First-principles data

With PBEsol, we obtain for WGaN2 in P63/mmc, No. 194 a density of 11.08 g/cm³, a mean distance to the nearest neighbour of 2.167 Å, a lattice constant a of 2.893 Å, a lattice constant c of 11.64 Å and a mean distance from the Ga site to its 6 nearest neighbours of 2.323 Å.

With PBEsol, we obtain for FeCoPdCu in Pmmm a density of 9.786 g/cm³, a mean distance to the nearest neighbour of 2.519 Å, a lattice constant a of 3.486 Å, a lattice constant b of 3.636 Å, a lattice constant c of 3.812 Å and a mean distance from the Cu site to its 12 nearest neighbours of 2.578 Å.

Calculations on Cd2Bi in Fd-3m with PBE yield a density of 9.211 g/cm³, a mean distance to the nearest neighbour of 3.198 Å, a lattice constant a of 8.553 Å and a mean distance from the Cd site to its 6 nearest neighbours of 3.024 Å.

Calculations on Bi5Sb3S12 in Pm, No. 6 with r2SCAN yield a density of 5.752 g/cm³, a mean distance to the nearest neighbour of 2.590 Å, a lattice constant a of 11.21 Å, a lattice constant b of 3.947 Å, a lattice constant c of 11.71 Å and a β of the conventional cell of 90.29 °.

Calculations on AlTa4C3 in P63/mmc, No. 194 with r2SCAN yield a density of 12.76 g/cm³, a mean distance to the nearest neighbour of 2.277 Å, a lattice constant a of 3.129 Å, a lattice constant c of 24.16 Å and a mean distance from the Ta site to its first shell of neighbours of 2.209 Å. In experiments on AlTa4C3 (P63/mmc), the density is 12.92 g/cm³ (α, theoretical density from lattice parameters) and a = 3.09, c = 23.71 Å (β, 413 MAX phase).

Calculations on MoTiN2F4 in Amm2, No. 38 with PBE+D3(BJ) yield a density of 3.436 g/cm³, a mean distance to the nearest neighbour of 1.789 Å, a lattice constant a of 5.936 Å, a lattice constant b of 8.056 Å, a lattice constant c of 5.010 Å and a mean distance from the Ti site to its 4 nearest neighbours of 1.836 Å.

With PBEsol, we obtain for S in P3121 a density of 2.150 g/cm³, a mean distance to the nearest neighbour of 2.074 Å, a lattice constant a of 4.417 Å, a lattice constant c of 4.398 Å and a mean distance from the S site to its 2 nearest neighbours of 2.074 Å. As measured, S (rhombic α, Fddd) has a density of 2.07 g/cm³ (293 K).

With PBEsol, we obtain for TlAgSe2 in R3m, No. 160 a density of 6.872 g/cm³, a mean distance to the nearest neighbour of 2.600 Å, a lattice constant a of 4.339 Å, a lattice constant c of 20.90 Å and a shortest distance from Ag to another atom of 2.556 Å.

Calculations on Ba3SiSe in Pm-3m with PBE yield a density of 3.709 g/cm³, a mean distance to the nearest neighbour of 3.329 Å, a lattice constant a of 6.148 Å and a mean distance from the Se site to its 6 nearest neighbours of 3.074 Å.

Calculations on Bi2GaTl in P4/mmm, No. 123 with PBE yield a density of 9.719 g/cm³, a mean distance to the nearest neighbour of 3.416 Å, a lattice constant a of 4.830 Å, a lattice constant c of 5.068 Å and a mean distance from the Ga site to its 12 nearest neighbours of 3.472 Å.

With PBE, we obtain for dhcp aluminum a density of 2.703 g/cm³, a mean distance to the nearest neighbour of 2.852 Å, a lattice constant a of 2.852 Å, a lattice constant c of 9.412 Å and a mean distance from the Al site to its 12 nearest neighbours of 2.862 Å. Experiment gives Al (cubic, Fm-3m) a density of 2.7 g/cm³ (293 K).

Calculations on Al6P5As in P3m1 with PBE yield a density of 2.546 g/cm³, a mean distance to the nearest neighbour of 2.394 Å, a lattice constant a of 3.911 Å, a lattice constant c of 19.28 Å and a mean distance from the Al site to its 4 nearest neighbours of 2.400 Å.

With PBE, we obtain for BiZrBaNaO6 in F-43m, No. 216 (-1.2% biaxial strain in the (001) plane) a density of 6.378 g/cm³, a mean distance to the nearest neighbour of 2.244 Å, a shortest distance from Ba to its first shell of neighbours of 2.930 Å, a longest distance from Ba to its first shell of neighbours of 2.957 Å and a strain normal to the (001) plane of 0.578 %.

With PBE, we obtain for Al7SrCsGe in P4mm, No. 99 a density of 3.395 g/cm³, a mean distance to the nearest neighbour of 2.839 Å, a lattice constant a of 4.548 Å, a lattice constant c of 11.40 Å and a mean distance from the Cs site to its 16 nearest neighbours of 3.623 Å.

With PBE, we obtain for Mn3SnC in Pm-3m (+2% biaxial strain in the (001) plane) a density of 8.069 g/cm³, a mean distance to the nearest neighbour of 2.119 Å, a shortest distance from Mn to its first shell of neighbours of 1.927 Å, a longest distance from Mn to its first shell of neighbours of 1.986 Å and a strain normal to the (001) plane of -1.078 %.

With PBEsol, we obtain for Cu2La2BaO6 in I4/mmm, No. 139 a density of 7.005 g/cm³, a mean distance to the nearest neighbour of 2.128 Å, a lattice constant a of 3.849 Å, a lattice constant c of 20.42 Å and a mean distance from the Ba site to its 8 nearest neighbours of 2.751 Å.

Calculations on In4NPAs2 in P1, No. 1 with PBE yield a density of 5.454 g/cm³, a mean distance to the nearest neighbour of 2.414 Å, a lattice constant a of 7.898 Å, a lattice constant b of 7.900 Å and a lattice constant c of 8.275 Å.

With PBEsol, we obtain for ZnPb2Se2Te in Immm, No. 71 a density of 8.067 g/cm³, a mean distance to the nearest neighbour of 2.868 Å, a lattice constant a of 4.146 Å, a lattice constant b of 5.981 Å, a lattice constant c of 12.71 Å and a mean distance from the Pb site to its 6 nearest neighbours of 3.081 Å.

With PBEsol, we obtain for ZrKPBr2 in P-6m2, No. 187 a density of 3.458 g/cm³, a mean distance to the nearest neighbour of 2.727 Å, a lattice constant a of 4.376 Å, a lattice constant c of 9.297 Å and a mean distance from the Zr site to its 5 nearest neighbours of 2.593 Å.

With PBEsol, we obtain for tetranickel nitride in P-43m, No. 215 (+1% biaxial strain in the (001) plane) a density of 8.011 g/cm³, a mean distance to the nearest neighbour of 1.734 Å, a shortest distance from Ni to its first shell of neighbours of 1.734 Å, a longest distance from Ni to its first shell of neighbours of 1.734 Å and a strain normal to the (001) plane of -1.937 %.

Calculations on cadmium silicon phosphide in P3m1, No. 156 with rVV10 yield a density of 3.735 g/cm³, a mean distance to the nearest neighbour of 2.325 Å, a lattice constant a of 3.937 Å, a lattice constant c of 6.706 Å and a mean distance from the Cd site to its 3 nearest neighbours of 2.498 Å. As measured, CdSiP2 (chalcopyrite, I-42d) has a density of 4 g/cm³.

With PBE+D3(BJ), we obtain for ordered InTe0.25Se0.5S0.25 in P3m1, No. 156 (remark: doubtful) a density of 5.402 g/cm³.

With PBE, we obtain for La2RuBiO6 in R3, No. 146 a density of 7.453 g/cm³, a mean distance to the nearest neighbour of 2.174 Å, a lattice constant a of 5.967 Å, a lattice constant c of 14.82 Å and a mean distance from the La site to its first shell of neighbours of 2.446 Å.

With PBE, we obtain for Ru3HgC in Pm-3m (-2% uniaxial strain along [110]) a density of 12.50 g/cm³, a mean distance to the nearest neighbour of 2.204 Å, a shortest distance from C to its first shell of neighbours of 2.041 Å, a longest distance from C to its first shell of neighbours of 2.056 Å and a mean transverse strain of 0.655 %.